First-principles data

PBEsol run on bare Si(001) slab with the (2×1) reconstruction, band of the bend of SiH bonded to C and two Si (mixed with the antisymmetric Si-C stretch of C bonded to four Si; skeletal bend at C bonded to four Si; the lower in wavenumber of 2 such; one mode per cell) at the reacting site after the step SiH2Cl2(g) → SiHCl2* + H* (at the two atoms of one dimer (bare Si and bare C)), 2.4 nm² cell (remark: the product may have lower forms; less sure, as it couples to atoms that were held) finished: harmonic vibrational wavenumber ν̃ = 569 cm-1
r²SCAN run on cubic yttrium(III) oxide (#206), pair made of a H interstitial and a H interstitial, charge 0, C1 symmetry, local vibrational mode: the 4th highest of 6 (remark: the structure may be metastable in r2SCAN) finished: ω_harm = 961 cm-1, harmonic frequency with both H atoms of the defect replaced by D = 705 cm-1
rev-vdW-DF2 run on bare α-Al2O3(0001), band of the antisymmetric N-C stretch of CH3 bonded to N (one mode per cell) at the reacting site after the step SiMe3(NMe2) → SiMe3* + NMe2*, 1.4 nm² cell (remark: such values missed their lab check in r2SCAN+rVV10; other bonds also changed, which the equation doesn't show; the product may have lower forms) finished: harmonic vibrational wavenumber ν̃ = 1154 cm-1
rev-vdW-DF2 run on pristine Mo(110), band of the Pt-C stretch of CH3 bonded to Pt (mixed with the Pt-C stretch of CH3 bonded to two Mo and Pt; one mode per cell) at the reacting site after the step Pt(MeCp)Me3 → Pt(MeCp)Me2* + Me*, 1.1 nm² cell (remark: such values missed their lab check in r2SCAN+rVV10; other bonds also changed, which the equation doesn't show; the product may have lower forms) finished: harmonic vibrational wavenumber ν̃ = 464 cm-1
PBEsol run on molybdenite (molybdenum(IV) sulfide) (#194), pair made of a C substitutional on S and a Re substitutional on Mo, 2H polytype, at the measured lattice, charge -1, Cs symmetry, local vibrational mode: the 3rd highest of 3 finished: ω_harm = 578 cm-1
HSE06 at r2SCAN's lattice run on cubic gallium(III) phosphide, pair made of a N substitutional on P and an O substitutional on P, charge +1, Cs symmetry, local vibrational mode: the highest of 6, mainly a stretch of Ga-N finished: ω_harm (64-site cell, 1 k-point) = 557 cm-1
RPBE at r2SCAN's lattice run on wurtzite gallium(III) nitride (#186), pair made of an Al substitutional on Ga and a Ga-site vacancy, charge -3, C1 symmetry, local vibrational mode: the highest of 5 found about its light atoms, mainly a stretch of N-Al finished: ω_harm = 843 cm-1
r2SCAN+rVV10 run on Ge(100)-(2×1), with one H on each dimer atom, band of the C-C stretch of CH3 bonded to C (mixed with the rock of CH3 bonded to C; one mode per cell) at the reacting site after the step Ge-H* + Hf(NEtMe)4 → Ge-NEtMe* + HfH(NEtMe)3, 1.3 nm² cell (remark: the product may have lower forms) finished: harmonic vibrational wavenumber ν̃ = 1073 cm-1
r2SCAN+rVV10 run on bare Ru(0001), band of the in-plane vibration of H bonded to three Ru (mixed with the up-and-down vibration of H bonded to three Ru; the higher in wavenumber of 2 such; one mode per cell) at the reacting site after the step C5H5* → C5H4* + H* (earlier: Cp is adsorbed alone), 1.0 nm² cell (remark: such values missed their lab check in r2SCAN+rVV10; the product may have lower forms) finished: harmonic vibrational wavenumber ν̃ = 823 cm-1, ω_harm (D in place of H) = 582 cm-1
PBEsol run on AlN(10-10), with one NH2 on each top Al and one H on each top N, band of the antisymmetric Si-C stretch of CH3 bonded to Si (mixed with the rock of CH3 bonded to Si; 2 modes per cell) at the reacting site after the step N-H* + SiMe3(NMe2) → N-SiMe3* + HNMe2, 0.9 nm² cell (remark: the product may have lower forms) finished: ω_harm (intensity-weighted mean) = 657 cm-1
rev-vdW-DF2 run on β-Si3N4(0001) with 6.0 NH2/nm² and 6.0 NH/nm², band of the N-H stretch of hydrogen-bonded NH2 bonded to Hf and Si (one mode per cell) at the reacting site before the step N-HfCl3* + NH3 → N-HfCl2(NH2)* + HCl (earlier: HfCl4 binds at N-H and loses Cl as HCl), 1.5 nm² cell (remark: such values missed their lab check in r2SCAN+rVV10) finished: harmonic vibrational wavenumber ν̃ = 3208 cm-1
HSE06 at r2SCAN's lattice run on diamond (carbon), pair made of a substitutional As atom and a C self-interstitial, charge -1, Cs symmetry, local vibrational mode: the 3rd highest of 5 found about its light atoms, mostly of atoms other than the defect's C (remark: the defect has a further local mode, which wasn't calculated) finished: ω_harm = 1482 cm-1